[HSE06] gallium(III) phosphide, P monovacancy, charge +2, spin 1/2, about C3v symmetry, nucleus: P with 4 Ga at 2.35 to 2.37 Å, 5.77 Å from the atom with the most spin, mean of 6 alike (remark: this charge is never the stable one; the isotropic part lacks core polarization): ³¹P A-tensor principal component of least magnitude = 12.1 MHz, ³¹P principal hyperfine coupling constant (intermediate in magnitude) = 12.5 MHz, largest-magnitude principal value of the ³¹P hyperfine tensor = 15.7 MHz
[HSE06] alpha-quartz silicon dioxide (P3₂21), pair made of a P substitutional on Si and a P substitutional on Si, charge +1, spin 1/2, about C1 symmetry, nucleus: P with 4 O at 1.56 to 1.93 Å, part of the defect and with the most spin (remark: this charge is never the stable one; the isotropic part lacks core polarization): ³¹P A-tensor principal component of least magnitude = 3495 MHz, ³¹P principal hyperfine coupling constant (intermediate in magnitude) = 3521 MHz, largest-magnitude principal value of the ³¹P hyperfine tensor = 3978 MHz